crystal & system & functional & remark & result \\
\hline
amorphous In-Ga oxide (In:Ga = 1:2) & O vacancy holding one H (charge 0; as H on metal; the missing O was bonded to 2 In and 2 Ga; nearest metals Ga at 1.8 Å, In at 2.0 Å, In at 2.3 Å, Ga at 2.5 Å and Ga at 3.7 Å) & hybrid DFT (HSE06) & not checked against measurements; a learned potential made the glass; it may ionize in a larger cell & relative energy E_rel (zero at the mean of the two neighboring charge states, positive for a never-stable form) 0.88 eV \\
amorphous indium gallium zinc oxide with an atomic ratio of In:Ga:Zn = 1:4:1 & O vacancy holding one H (charge 0; as H on metal; the missing O was bonded to 1 In, 1 Ga and 1 Zn; nearest metals Zn at 2.3 Å, Ga at 2.4 Å, In at 2.6 Å, Ga at 2.9 Å and Zn at 3.1 Å) & hybrid DFT (HSE06) & not checked against measurements; a learned potential made the glass & relative energy E_rel (zero at the mean of the two neighboring charge states, positive for a never-stable form) 1.04 eV \\
amorphous In-Zn oxide (In:Zn = 1:3) & interstitial H (charge 0; as H on metal; nearest metals Zn at 1.9 Å, Zn at 2.2 Å, Zn at 2.7 Å, Zn at 2.7 Å and Zn at 2.9 Å) & hybrid DFT (HSE06) & not checked against measurements; a learned potential made the glass & energy above the mean of the adjacent charge states, positive if this form is never stable, only the hydride counted at -1 2.03 eV \\
amorphous indium gallium zinc oxide with an atomic ratio of In:Ga:Zn = 3:1:2 & interstitial H (charge 0; as H on metal; nearest metals Zn at 1.7 Å, Zn at 1.8 Å, Zn at 3.0 Å, In at 3.6 Å and In at 3.7 Å) & hybrid DFT (HSE06) & not checked against measurements; a learned potential made the glass; the structure isn't a minimum in HSE06 & energy above the mean of the adjacent charge states, positive if this form is never stable, only the hydride counted at -1 2.63 eV \\
amorphous indium gallium zinc oxide with an atomic ratio of In:Ga:Zn = 3:2:1 & O vacancy holding one H (charge 0; as H on metal; the missing O was bonded to 2 In and 1 Ga; nearest metals Ga at 1.9 Å, In at 2.0 Å, In at 2.3 Å, Ga at 3.3 Å and Zn at 3.4 Å) & hybrid DFT (HSE06) & not checked against measurements; a learned potential made the glass; it may ionize in a larger cell & relative energy E_rel (zero at the mean of the two neighboring charge states, positive for a never-stable form) 1.46 eV \\